First-principles data

When N randomly substituted for C in tungsten monocarbide (WC) in P-6m2 (2.9 per 100 lattice sites, or 6% of the C sites, atoms at rest, averaged over directions) is calculated with r2SCAN + Kubo-Greenwood on PBEsol geometries (remark: not checked against measurements; over 15% unsure, as the sampled cells differ; the extrapolation to zero broadening is over 20% unsure; the cells have too few levels near the Fermi level for a sure extrapolation; may be somewhat high, as the method gives the perfect crystal a resistivity too), the residual electrical resistivity is 4.7 μΩ cm and the specific residual resistivity of the defects ρ0/c is 1.6 μΩ cm per % of sites.
When oxygen interstitial near the heterointerface of an amorphous HfO2 film on amorphous InGaZn4O7 (0.5 Å into the amorphous InGaZn4O7 from interface 1, bonded to 1 Ga + 1 Hf + 1 O at charge 0, bonded to 1 Ga + 1 Hf + 2 Zn at charge -2) is calculated with TASK (remark: one site in one model; shallow levels aren't counted), the most stable defect charge state with the Fermi energy at the amorphous InGaZn4O7 valence-band edge is 0.00 e and the stable charge state at the CBM of amorphous InGaZn4O7 is -2 e.
When polar Pca2₁ HfO2 with cation-site fractions of 3.12% Lu and 3.12% Ta (stress-free, one quasi-random Hf30LuTaO64 cell, lowest unconstrained path found for polarization reversal in 32 formula units) is calculated with PBEsol (remark: not checked against measurements), the ΔEsw (switching barrier) is 58.6 meV per formula unit.
When dichlorobis(cyclopentadienyl)hafnium adsorbed on a-SiO2 slab with 4.1 surface OH per nm² (1.45 nm² cell) is calculated with r2SCAN+rVV10 (remark: one patch of a glass that a learned potential made; the reference surface relaxed to a lower form; the slab has a lower form), the Δμz of the cell on adsorption, with z along the outward normal and positive meaning positive end outward is 0.12 e Å, the zero-point energy (ZPE) contribution to the adsorption energy is 0.03 eV and the entropy change upon adsorption within the harmonic approximation, T = 250 °C, p = 1 bar is -201 J/(mol K).
When an O atom (bonded to 2 In and 2 Zn; 3.69 Å from the defect) at interstitial H (charge +1; as a hydroxyl; nearest metals Zn at 2.5 Å, Ga at 2.6 Å, In at 2.6 Å, Zn at 2.9 Å and In at 3.1 Å) in amorphous InGaZnO4 quenched at 270 K/ps is calculated with HSE06 on r2SCAN geometries (remark: such values missed their lab check; a learned potential made the glass), the NQCC C_Q for ¹⁷O is 3.45 MHz.
When wurtzite GaN with Mg on 12.5% of the cation sites and Si on 12.5% of the cation sites (stress-free, one quasi-random Ga36Mg6Si6N48 cell) is calculated with HSE06 (remark: not checked against measurements), the static k value perpendicular to the c-axis at fixed strain is 9.37 and the ε33^S (static) is 10.34.
When an O atom (bonded to 3 In and 1 Ga; 3.92 Å from the defect) at an O vacancy holding one H (charge -1; as H on metal; the missing O was bonded to 3 In and 1 Ga; nearest metals In at 1.6 Å, In at 1.7 Å, In at 2.5 Å, In at 3.3 Å and In at 3.4 Å) in a-In–Ga–Zn–O with cation ratio In:Ga:Zn = 4:1:1 is calculated with HSE06 on r2SCAN geometries (remark: such values missed their lab check; a learned potential made the glass; it may ionize in a larger cell; metals trap two of the electrons, and in HSE06 such forms are almost never as stable as charge +1), the NQCC C_Q for ¹⁷O is 4.09 MHz.
We ran r2SCAN+rVV10 on a surface O atom (bonded to H and 2 Al, and to C of the adsorbate; donating 2 H bonds to O; 0.1 Å above the adsorbate-free surface's top heavy atom) beside intact adsorbed CF2 on hydroxylated α-Al2O3(0001) slab carrying 15.3 bridging OH groups per square nanometer of surface (coverage 0.73 per nm²) and found that its bond length d(O-H) is 1.00 Å, its O-Al bond length (min) is 1.93 Å, its longest O–Al bond length is 2.19 Å, its substrate–adsorbate bond distance d(O–C) is 1.57 Å and its shortest donated H-bond distance d(H···O) is 1.90 Å.
When the reaction OH* + BuCCH → C6H9* + H2O (BuCCH = 1-hexyne) on a-HfO2 slab with 6.7 surface OH per nm² (1.19 nm² cell) is calculated with r2SCAN+rVV10 (remark: this method missed its lab check on barriers; one patch of a glass that a learned potential made), the activation barrier from the adsorbed state is 1.02 eV and the ΔETS (vs. separated reactants) is 0.02 eV.
When TaI5 in Pnma is calculated with rev-vdW-DF2, the V/N is 39.3 Å³/atom.
When the RuO2(110)-supported Mo_4 cluster (bare support) (lowest form found, unreacted with the surface) is calculated with PBEsol (remark: the same calculation in r2SCAN+rVV10 missed its lab check; a much lower form may have been missed; rests on an intact structure that is metastable against reacting with the surface; the slab's magnetism may be an artefact; the flat form isn't level), the fragmentation energy, N → 2 + 2 atoms, both fragments adsorbed is 2.61 eV.
We ran transition-state theory on ωB97M-V//r2SCAN+rVV10 on the reaction SiMe2(NMe2)2 → SiMe2(NMe2)* + NMe2* (SiMe2(NMe2)2 = bis(dimethylamino)dimethylsilane) on a-Ta2O5 slab with 4.7 surface OH per nm² (1.27 nm² cell, gas at 10 Pa) (remark: r2SCAN+rVV10 missed its lab check on sticking probabilities; one patch of a glass that a learned potential made; the slab has a lower form; with estimated vibrations) and found that its log10[k(250 °C)/s⁻¹] for the adsorbed precursor state reacting is 5.4.